Computed values

Compound & System & Functional & Remark & Result \\
\hline
silica (SiO2) & recoil event initiated on the oxygen sublattice, α-quartz structure, bonded to 2 Si, 180-atom cell at 0 K, kicked along [-0.02 0.02 0.01 -1], 43° from pointing at a bonded neighbour, on a line that passes 1.1 Å from the Si atom 1.2 Å ahead, one trajectory after a recoil of 22.6 eV & PBEsol on r2SCAN geometries & not checked against measurements & total formation energy of the relaxed residual defects 8.73 eV \\
reduced-density amorphous InGaZnO4 (ρ = 5.24 g cm⁻³) & O atom (bonded to 1 In and 2 Ga; 3.15 Å from the defect) at an O vacancy (charge +2; the missing O was bonded to 1 In, 1 Ga and 1 Zn; nearest metals In at 2.2 Å, Zn at 2.2 Å, Ga at 2.8 Å, Zn at 3.1 Å and In at 3.5 Å) & r2SCAN & not checked against measurements; a learned potential made the glass; includes a lasting rearrangement of the glass; without the cell's charged background, about 0.2 eV higher per unit of positive charge; with the core hole its sign may differ & initial-state O 1s core-level binding energy shift relative to the O average in the defect-free film 0.10 eV; ΔEB(O 1s, initial state) with respect to the same site in the defect-free cell 0.02 eV \\
indium phosphide (InP) & interstitial Mn atom & HSE06 & this charge state isn't settled & dNN(Mn–P) at q = +2 2.51 angstrom \\
clean (111) surface of rhodium & Cl atom (in BCl2; bonded to B, and to Rh of the surface; one of 2 alike) of reacted BCl3 (split into BCl2 (on Rh) and Cl (on Rh)), coverage 1.01 per nm² & RPBE ΔSCF on r2SCAN+rVV10 geometries & its lab check passed, but had no case like this; other products may be lower & BE(Cl 2p3/2) relative to the Fermi edge with single-line experimental calibration 198.87 eV \\